DFT results

Ge2VSbS5 (space group P3m1); LDA; E_f: -0.47 eV per atom